formula; space group; theory; result
KSmSe2; R-3m; r²SCAN+rVV10; "electron density-of-states effective mass 1.3 m₀; effective density of states at the conduction band edge at 300 K 3.9e+19 cm^-3; energy distance from the lowest conduction band to the next 2.31 eV; hole effective mass 0.71 m₀; density of states effective mass of holes 1.4 m₀; effective valence band density of states (300 K) 4e+19 cm^-3"
rhombohedral KNa2SbCl6; R3; r²SCAN+rVV10; "electron density-of-states effective mass 1.8 m₀; effective density of states at the conduction band edge at 300 K 6e+19 cm^-3; energy distance from the lowest conduction band to the next 0.23 eV; hole effective mass 23 m₀; density of states effective mass of holes 25 m₀; effective valence band density of states (300 K) 3.2e+21 cm^-3"
monoclinic LiV(HPO4)(PO4); P2_1; r²SCAN+U; "electron density-of-states effective mass 2.4 m₀; effective density of states at the conduction band edge at 300 K 9.2e+19 cm^-3; energy separation to the next conduction band of the same spin 0.16 eV; E_CBM(opposite spin) − E_CBM 0.84 eV; hole effective mass 8.2 m₀; density of states effective mass of holes 5.5 m₀"
C10H12N6O4S2; P-1; r²SCAN+rVV10; "electron density-of-states effective mass 4.9 m₀; effective density of states at the conduction band edge at 300 K 2.7e+20 cm^-3; energy distance from the lowest conduction band to the next 0.00 eV; density of states effective mass of holes 16 m₀; effective valence band density of states (300 K) 1.7e+21 cm^-3; energy offset between the first and second valence bands 0.20 eV"
Ac2AlVO6; C2/m; r²SCAN+U; "electron density-of-states effective mass 3.2 m₀; effective density of states at the conduction band edge at 300 K 1.4e+20 cm^-3; energy separation to the next conduction band of the same spin 1.12 eV; hole effective mass 12 m₀; density of states effective mass of holes 12 m₀; effective valence band density of states (300 K) 1e+21 cm^-3"
monoclinic K2MnBr4Cl2; C2/m; r²SCAN+U+rVV10; "electron density-of-states effective mass 4.2 m₀; effective density of states at the conduction band edge at 300 K 2.2e+20 cm^-3; energy separation to the next conduction band of the same spin 0.29 eV; hole effective mass 1.2 m₀; density of states effective mass of holes 2.3 m₀; effective valence band density of states (300 K) 8.8e+19 cm^-3"
monoclinic CsRb2PaS4; C2/m; r²SCAN+rVV10; "electron density-of-states effective mass 15 m₀; effective density of states at the conduction band edge at 300 K 1.5e+21 cm^-3; energy distance from the lowest conduction band to the next 0.00 eV; hole effective mass 2.0 m₀; density of states effective mass of holes 3.5 m₀; effective valence band density of states (300 K) 1.6e+20 cm^-3"
rhombohedral K2MnU3O12; R-3m; r²SCAN+U; "electron density-of-states effective mass 6.6 m₀; effective density of states at the conduction band edge at 300 K 4.2e+20 cm^-3; energy separation to the next conduction band of the same spin 0.02 eV; hole effective mass 3.4 m₀; density of states effective mass of holes 7.9 m₀; effective valence band density of states (300 K) 5.5e+20 cm^-3"